Computed values

fourth transition state in the aqueous cleavage of the Ge-O bond of Ge(OH)F2-OSiH3 (a cluster model of SiGe's oxide) by F⁻, 3 further explicit waters, etchant at 1 mol/L, associative path; at this point: H transfer
functional: ωB97M-V/SMD//B3LYP-D4
Wiberg bond index of the Ge–O bond to the leaving group: 0.46
central Ge atomic charge (IAO): 1.77 e
intrinsic atomic orbital (IAO) charge of the departing oxygen: -0.92 e